## diamond cubic Si [Fd-3m], interstitial Ti, charge 0, spin 1, about C3v symmetry
r²SCAN on HSE06 geometries results
remark: the ground state is unsure
integrated spin density summed over all Si sites: 0.91 electrons
integrated spin density summed over all Ti sites: 1.09 electrons